DFT results

Task: estimate the DFT-PBE result for BaSr$_2$Ru$_3$O$_9$ (space group Cmmm, no. 65) (-1.5% (100) biaxial strain).
Answer: longest distance from Sr to its first shell of neighbours 2.855 Å and strain normal to the (100) plane 1.260 %

Task: estimate the DFT (r2SCAN) result for SrCaSi (space group Pnma, no. 62).
Answer: longest distance from Sr to its first shell of neighbours 3.810 Å

Q: What does DFT-PBEsol give for ordered Ba$_{0.5}$Sr$_{0.5}$TiO$_3$ (space group Pm, no. 6) (at 1.5 GPa)?
A: The longest distance from Sr to its first shell of neighbours is 2.838 Å and the change in volume is -1.031 %.

Q: What does DFT-PBE give for Sr4ScNbO8 (space group C2/m) (+0.5% uniaxial strain along [010])?
A: The longest distance from Sr to its first shell of neighbours is 3.012 Å and the mean transverse strain is -0.107 %.

Q: What does DFT-PBE give for SrTiPt$_2$Ga$_2$ (space group Imm2, no. 44) (at 1 GPa)?
A: The longest distance from Sr to its first shell of neighbours is 3.824 Å and the change in volume is -1.181 %.

Task: estimate the DFT (r2SCAN) result for ordered Sr$_{0.5}$Ca$_{0.5}$TaO$_3$ (space group Imm2, no. 44) (-3.6% (001) biaxial strain).
Answer: longest distance from Sr to its first shell of neighbours 3.330 Å and strain normal to the (001) plane 3.129 %

Task: estimate the DFT-PBEsol result for SrBiO2I (space group Cmcm) (-1% uniaxial strain along [100]).
Answer: longest distance from Sr to its first shell of neighbours 2.460 Å and mean transverse strain 0.282 %

Q: What does DFT-PBE give for SrHgPBr (space group Pmm2, no. 25) (under uniaxial strain of +2% in the [001] direction)?
A: The longest distance from Sr to its first shell of neighbours is 3.263 Å.

Q: What does DFT-PBEsol give for ordered Ba$_{0.5}$Sr$_{0.5}$ZrO$_3$ (space group Pmm2, no. 25)?
A: The longest distance from Sr to its first shell of neighbours is 3.171 Å.

Task: estimate the DFT-PBEsol result for Sr2CuO3 (space group Immm) (+1% biaxial strain in the (001) plane).
Answer: longest distance from Sr to its first shell of neighbours 2.653 Å and strain normal to the (001) plane -0.599 %

Q: What does DFT-PBE give for ordered SrBiO$_2$Br$_{0.5}$Cl$_{0.5}$ (space group Amm2, no. 38) (-0.75% (001) biaxial strain)?
A: The longest distance from Sr to its first shell of neighbours is 2.498 Å and the strain normal to the (001) plane is 0.583 %.

Q: What does DFT-PBE give for CrB-type SrSi?
A: The longest distance from Sr to its first shell of neighbours is 4.047 Å.

Q: What does DFT-PBEsol give for SrBi (space group Cmcm, no. 63)?
A: The longest distance from Sr to its first shell of neighbours is 4.026 Å.

Q: What does DFT-PBEsol give for BaSr3Si4N8 (space group Cm) (-1.5% biaxial strain in the (001) plane)?
A: The longest distance from Sr to its first shell of neighbours is 2.822 Å and the strain normal to the (001) plane is 0.833 %.

Task: estimate the DFT-PBE result for Sr$_5$Sb$_3$O$_{12}$ (space group P$\bar{1}$, no. 2) (under uniaxial strain of -1.6% in the [010] direction).
Answer: longest distance from Sr to its first shell of neighbours 3.097 Å and mean transverse strain 0.502 %

Q: What does DFT-PBE give for SrAg2 (space group Imma)?
A: The longest distance from Sr to its first shell of neighbours is 4.237 Å.

Q: What does DFT-PBEsol give for Ba3SrSi8 (space group Cmmm) (+1.6% biaxial strain in the (001) plane)?
A: The longest distance from Sr to its first shell of neighbours is 3.475 Å and the strain normal to the (001) plane is -1.361 %.

Q: What does DFT-PBE give for SrPbZr$_2$O$_6$ (space group Pmm2, no. 25) (at 7.5 GPa)?
A: The longest distance from Sr to its first shell of neighbours is 2.801 Å and the change in volume is -5.174 %.

Task: estimate the DFT-PBEsol result for ordered Ba$_{0.5}$Sr$_{0.5}$Zr$_{0.5}$Hf$_{0.5}$O$_3$ (space group Pmmm, no. 47).
Answer: longest distance from Sr to its first shell of neighbours 2.932 Å

Task: estimate the DFT-PBE result for SrAg$_2$Hg (space group Cmcm, no. 63) (under uniaxial strain of +1.2% in the [001] direction).
Answer: longest distance from Sr to its first shell of neighbours 4.198 Å and mean transverse strain -0.454 %

Task: estimate the DFT-PBEsol result for SrHfO$_3$ (space group Imma, no. 74) (under uniaxial strain of +0.5% in the [100] direction).
Answer: longest distance from Sr to its first shell of neighbours 2.617 Å and mean transverse strain -0.115 %

Q: What does rev-vdW-DF2 give for Sr$_2$Sn$_2$As$_3$Cl$_3$ (space group Cm, no. 8) (-1.5% (100) biaxial strain)?
A: The longest distance from Sr to its first shell of neighbours is 3.292 Å and the strain normal to the (100) plane is 1.382 %.

Q: What does DFT-PBE give for Sr$_2$SnZrO$_6$ (space group Amm2, no. 38) (at 2 GPa)?
A: The longest distance from Sr to its first shell of neighbours is 2.965 Å and the change in volume is -1.328 %.

Q: What does DFT-PBEsol give for SrFePt (space group Imma, no. 74) (under uniaxial strain of +1.2% in the [100] direction)?
A: The longest distance from Sr to its first shell of neighbours is 3.410 Å and the mean transverse strain is -0.391 %.

Q: What does DFT (LDA) give for ordered Ba$_{0.5}$Sr$_{0.5}$HfO$_3$ (space group Amm2, no. 38) (-1% (001) biaxial strain)?
A: The longest distance from Sr to its first shell of neighbours is 2.934 Å and the strain normal to the (001) plane is 0.713 %.

Q: What does DFT-PBE give for CsSrBr$_3$ (space group P1, no. 1) (at 4 GPa)?
A: The longest distance from Sr to its first shell of neighbours is 2.854 Å and the change in volume is -15.02 %.

Task: estimate the DFT-PBE result for Sr$_2$PbTiO$_6$ (space group P4mm, no. 99) (shear strain of +1.5% between the [110] and [001] directions) (remark: doubtful: the result may have an error that comes from the set-up or the analysis).
Answer: longest distance from Sr to its first shell of neighbours 2.891 Å

Task: estimate the DFT-PBEsol result for SrPbCuO3 (space group Imm2).
Answer: longest distance from Sr to its first shell of neighbours 2.637 Å

Task: estimate the DFT-PBEsol result for Ba$_2$SrTi$_3$O$_9$ (space group Cmmm, no. 65) (+0.5% (001) biaxial strain).
Answer: longest distance from Sr to its first shell of neighbours 2.805 Å and strain normal to the (001) plane -0.330 %

Q: What does DFT-PBE give for Sr$_2$LaTaAs$_4$ (space group C2/m, no. 12) (under uniaxial strain of -0.5% in the [010] direction)?
A: The longest distance from Sr to its first shell of neighbours is 3.236 Å and the mean transverse strain is 0.140 %.

Q: What does DFT-PBEsol give for ordered SrHf$_{0.5}$Ti$_{0.5}$O$_3$ (space group Amm2, no. 38) (-2.4% (010) biaxial strain)?
A: The longest distance from Sr to its first shell of neighbours is 3.006 Å and the strain normal to the (010) plane is 1.683 %.

Task: estimate the DFT-PBE result for ordered Ba$_{0.5}$Sr$_{0.5}$Al$_4$ (space group Cmmm, no. 65) (under uniaxial strain of -0.8% in the [100] direction).
Answer: longest distance from Sr to its first shell of neighbours 3.612 Å and mean transverse strain 0.152 %